Compound	Symmetry	Theory	ΔH_f [eV/atom]
AgAlSiSe4	I-4	PET-OMAD-S (machine-learned potential)	-0.51